r2SCAN + spin-orbit coupling gives intermetallic CoNiPdPt in I$\bar{4}$m2 a Ni orbital moment for magnetization along the c axis of 0.048 Bohr magnetons, a Pd orbital moment for magnetization along the c axis of -0.009 Bohr magnetons, a Pt orbital moment for magnetization along the c axis of 0.142 Bohr magnetons and a m$_{orb}$(Ni) for M ∥ a of 0.040 Bohr magnetons. r2SCAN meta-GGA gives magnesium iridium boride (MgIrB$_4$) in Pbam an Ir NQCC (absolute value) of 167 MHz and a highest zero-field quadrupole resonance frequency of the Ir nuclei of 85.1 MHz. r2SCAN + spin-orbit coupling predicts that CrMn2GeN in P-4m2 has a Cr orbital moment for magnetization along the c axis of -0.005 Bohr magnetons, a Mn orbital moment for magnetization along the c axis of 0.004 Bohr magnetons and a m$_{orb}$(Mn) for M ∥ a of 0.012 Bohr magnetons. r2SCAN meta-GGA gives intermetallic Ba$_5$Sn$_2$Bi in I4/mcm a calculated direct gap E$_g$^dir of 0.20 eV and a calculated band-gap energy (incl. SOC) of 0.20 eV. r2SCAN + spin-orbit coupling gives barium scandium osmium oxide (Ba$_2$ScOsO$_6$) in Fm$\bar{3}$m an Os orbital moment for magnetization along the c axis of -0.082 Bohr magnetons, an O orbital moment for magnetization along the c axis of 0.008 Bohr magnetons, a m$_{orb}$(Os) for M ∥ a of -0.075 Bohr magnetons and a m$_{orb}$(O) for M ∥ a of 0.008 Bohr magnetons. r2SCAN meta-GGA gives the Mössbauer hyperfine parameters of 193Ir in yttrium iridium germanide (YIrGe) in Pnma a quadrupole splitting (QS) at the Ir site of 2.35 mm/s, an electric field gradient V$_{zz}$ at Ir of 13.6 ×10²¹ V/m² and a η of the EFG at Ir of 0.88. r2SCAN+rVV10 and r2SCAN gives ordered W$_{0.25}$Mo$_{0.75}$SeS in P3m1 a hole Fröhlich coupling constant of 0.023, a h⁺ polaron binding energy of 0.86 meV and an effective mass of the hole polaron of 0.91 mₑ. r2SCAN with HSE06 band edges gives W on Ta's site in Ba2InTaO6 in Fm-3m (remark: further charges may be stable) a charge-state transition level (+1/0) referenced to the VBM of 4.12 eV, a charge-state transition level (+1/0) under the CBM of 1.76 eV, a charge-state transition level (0/-1) referenced to the VBM of 4.60 eV and a charge-state transition level (0/-1) under the CBM of 1.28 eV.